## Mo(110)/wz-Al0.67Sc0.33N(0001)/Mo(110) heterostructure under short-circuit conditions, 8 cation planes thick, ordered alloy with zigzag chains of the rarer cation, bcc Mo strained to fit the film, abrupt single-domain model, with 1/3 H added for each outermost cation at its top interface, polarized away from the top interface
r²SCAN+rVV10 results
remark: the same calculation in HSE06 missed its lab check
electron barrier (interface that the polarization points away from): 1.09 eV
electron barrier (interface that the polarization points toward): 1.41 eV
hole barrier (interface that the polarization points away from): 2.22 eV
hole barrier (interface that the polarization points toward): 1.90 eV

## a shorted capacitor of polar (Pca21) Hf0.5Zr0.5O2 (001) between N-ended TiN(111) electrodes, 8 cation planes thick, ordered alloy, rock-salt TiN strained to fit the film, abrupt single-domain model, polarization counted from cubic fluorite, with 1 O removed for each outermost cation at its top interface, polarized away from the top interface
r²SCAN+rVV10 results
remark: the same calculation in HSE06 missed its lab check
electron barrier (interface that the polarization points away from): 2.25 eV
electron barrier (interface that the polarization points toward): 4.40 eV
hole barrier (interface that the polarization points away from): 2.45 eV
hole barrier (interface that the polarization points toward): 0.30 eV